Calculated properties

LAK ΔSCF on r2SCAN geometries run on amorphous InGaZnO₄, random atom, undefected (remark: not checked against measurements; a learned potential made the glass) finished: site-averaged In 3d CLS (16 sites, site BE minus mean In BE in the defect-free film) = -0.02 eV, In 3d core-level binding energy shift relative to the In average in the defect-free film (minimum over 16 sites) = -0.39 eV, In 3d core-level shift (CLS) from the mean In 3d BE of the defect-free film, maximum across 16 sites = 0.61 eV, In 3d XPS BE shift variability between sites (1 SD, n = 16) = 0.31 eV, In 3d ⟨ΔEb⟩ over the 10 sites with bonds to 5 O (zero at the mean In binding energy of the film without defects) = -0.06 eV, In 3d ⟨ΔEb⟩ over the 6 sites with bonds to 6 O (zero at the mean In binding energy of the film without defects) = 0.03 eV